Calculated properties

rev-vdW-DF2 predicts that CH2CHCH2-precovered Ir(111) (2.9 CH2CHCH2 per nm²) with adsorbed HCOOH (1.03 nm² of surface per periodic cell) has a nearest surface Ir distance from adsorbate O of 2.27 Å, a maximum O-C bond length within the adsorbate of 1.31 Å, a r(C–H) within the adsorbate of 1.10 Å and a r(O–H) within the adsorbate of 1.04 Å.